Calculated properties

Compound	Space group	Functional	Result
LaAsP4	P21/m	DFT-r2SCAN	rms vibrational amplitude of P in the a direction at 298 K 0.103 Å; root-mean-square displacement of phosphorus atoms along b at 298 K 0.094 Å; u_rms of P along c at 298 K 0.096 Å
MnCrGeO6	P42nm	r2SCAN+U	u_rms of O along c at 298 K 0.058 Å; square root of the mean-square displacement (MSD) of O along an axis normal to c at 298 K 0.067 Å
Ir2O2F3	C2/c	DFT-r2SCAN	rms vibrational amplitude of F in the a direction at 298 K 0.086 Å; root-mean-square displacement of fluorine atoms along b at 298 K 0.085 Å; u_rms of F along c at 298 K 0.095 Å
RbCuC2	P42/mmc	DFT-r2SCAN	u_rms of Rb along c at 298 K 0.176 Å; square root of the mean-square displacement (MSD) of Rb along an axis normal to c at 298 K 0.204 Å; u_rms of Cu along c at 298 K 0.230 Å; square root of the mean-square displacement (MSD) of Cu along an axis normal to c at 298 K 0.152 Å; u_rms of C along c at 298 K 0.212 Å; square root of the mean-square displacement (MSD) of C along an axis normal to c at 298 K 0.152 Å
Sn2O(CN2)	Pccn	DFT-r2SCAN	rms vibrational amplitude of O in the a direction at 298 K 0.150 Å; root-mean-square displacement of oxygen atoms along b at 298 K 0.101 Å; u_rms of O along c at 298 K 0.099 Å; rms vibrational amplitude of N in the a direction at 298 K 0.151 Å; root-mean-square displacement of nitrogen atoms along b at 298 K 0.127 Å; u_rms of N along c at 298 K 0.127 Å
NiCr5S8	P2/m	DFT-r2SCAN	rms vibrational amplitude of S in the a direction at 298 K 0.075 Å; root-mean-square displacement of sulfur atoms along b at 298 K 0.074 Å; u_rms of S along c at 298 K 0.080 Å
CuBe2GaS4	I-42m	DFT-r2SCAN	u_rms of S along c at 298 K 0.077 Å; square root of the mean-square displacement (MSD) of S along an axis normal to c at 298 K 0.077 Å
AgMnSnSe4	Imma	DFT-r2SCAN	rms vibrational amplitude of Sn in the a direction at 298 K 0.129 Å; root-mean-square displacement of tin atoms along b at 298 K 0.111 Å; u_rms of Sn along c at 298 K 0.113 Å; rms vibrational amplitude of Se in the a direction at 298 K 0.118 Å; root-mean-square displacement of selenium atoms along b at 298 K 0.113 Å; u_rms of Se along c at 298 K 0.114 Å
SrCo2V2O8	I41cd	r2SCAN+U	u_rms of Sr along c at 298 K 0.112 Å; square root of the mean-square displacement (MSD) of Sr along an axis normal to c at 298 K 0.106 Å; u_rms of Co along c at 298 K 0.072 Å; square root of the mean-square displacement (MSD) of Co along an axis normal to c at 298 K 0.079 Å; u_rms of V along c at 298 K 0.073 Å; square root of the mean-square displacement (MSD) of V along an axis normal to c at 298 K 0.069 Å
EuTl2	P63/mmc	DFT-r2SCAN	u_rms of Eu along c at 298 K 0.133 Å; square root of the mean-square displacement (MSD) of Eu along an axis normal to c at 298 K 0.138 Å; u_rms of Tl along c at 298 K 0.146 Å; square root of the mean-square displacement (MSD) of Tl along an axis normal to c at 298 K 0.132 Å
CaYBiSe4	P2/m	r2SCAN+rVV10	rms vibrational amplitude of Bi in the a direction at 298 K 0.101 Å; root-mean-square displacement of bismuth atoms along b at 298 K 0.098 Å; u_rms of Bi along c at 298 K 0.107 Å; rms vibrational amplitude of Se in the a direction at 298 K 0.098 Å; root-mean-square displacement of selenium atoms along b at 298 K 0.095 Å; u_rms of Se along c at 298 K 0.099 Å
CuMg2InSe4	Cm	r2SCAN+rVV10	rms vibrational amplitude of Cu in the a direction at 298 K 0.160 Å; root-mean-square displacement of copper atoms along b at 298 K 0.148 Å; u_rms of Cu along c at 298 K 0.170 Å; rms vibrational amplitude of Mg in the a direction at 298 K 0.139 Å; root-mean-square displacement of magnesium atoms along b at 298 K 0.132 Å; u_rms of Mg along c at 298 K 0.137 Å
barium tantalum gallium silicate	P321	DFT-r2SCAN	u_rms of Si along c at 298 K 0.070 Å; square root of the mean-square displacement (MSD) of Si along an axis normal to c at 298 K 0.072 Å; u_rms of O along c at 298 K 0.091 Å; square root of the mean-square displacement (MSD) of O along an axis normal to c at 298 K 0.099 Å
Ba6Ga5O	R-3c	DFT-r2SCAN	u_rms of Ba along c at 298 K 0.121 Å; square root of the mean-square displacement (MSD) of Ba along an axis normal to c at 298 K 0.123 Å; u_rms of Ga along c at 298 K 0.115 Å; square root of the mean-square displacement (MSD) of Ga along an axis normal to c at 298 K 0.125 Å; u_rms of O along c at 298 K 0.125 Å; square root of the mean-square displacement (MSD) of O along an axis normal to c at 298 K 0.126 Å
Gd3NiAlS7	P63	DFT-r2SCAN	u_rms of S along c at 298 K 0.088 Å; square root of the mean-square displacement (MSD) of S along an axis normal to c at 298 K 0.090 Å
Pr2ZrS5	Pnma	DFT-r2SCAN	rms vibrational amplitude of Pr in the a direction at 298 K 0.087 Å; root-mean-square displacement of praseodymium atoms along b at 298 K 0.073 Å; u_rms of Pr along c at 298 K 0.083 Å; rms vibrational amplitude of Zr in the a direction at 298 K 0.078 Å; root-mean-square displacement of zirconium atoms along b at 298 K 0.077 Å; u_rms of Zr along c at 298 K 0.074 Å